compound, symmetry, case, theory, theoretical lowest direct bandgap [eV]
Sc3InYN5, I4mm, -, mBJ, 1.112
Al4P3As, Pmm2, -, HSE06@PBE, 2.128
Ag5F3Cl2, R-3m, pressure: 3 GPa, DFT-r2SCAN, 0.361
YScAl4N6, Cm, +1.5% equibiaxial strain in (001), DFT-PBE, 1.610